At the DFT (r2SCAN) level, MgPt2Sb2Ti (space group I-42d) shows a C11 of 185 GPa, a C12 of 98.6 GPa, a C13 of 96.2 GPa, a C33 of 190 GPa, a C44 of 67.1 GPa and a C66 of 61.9 GPa.
At the r²SCAN+rVV10 level, CsB5O6(OH)4·2H2O (space group C2/c) shows a C44 of 3.0 GPa, a C55 of 2.1 GPa, a C66 of 12.9 GPa, a C15 of -1.9 GPa, a C25 of 2.1 GPa and a C35 of -0.6 GPa.
According to r²SCAN shifted to the HSE06 gap, GeNa5P3 (space group P2_1/c) has a calculated E_onset − Eg of 0.21 eV, a photon energy at which the direct absorption coefficient reaches 10 μm⁻¹ of 2.44 eV, an absorption coefficient at 589 nm from direct transitions of 2.8 per μm and an ideal solar cell efficiency for a 0.5 μm thick absorber with direct absorption only of 21.2 %.
At the DFT (r2SCAN) level, Cs2F4IrO2 (space group C2/m) shows an E above hull of 16 meV atom⁻¹, a cohesive energy (E_coh) of 3.97 eV/atom, a calculated density of 5.55 g/cm3 and an E_form (SOC) of -2.020 eV/atom.